Q: What does DD-RSH-CAM give for B6O3N4 (P6_3/m)?
A: The offset of the lowest direct gap above the band gap calculated with DD-RSH-CAM is 0.00 eV.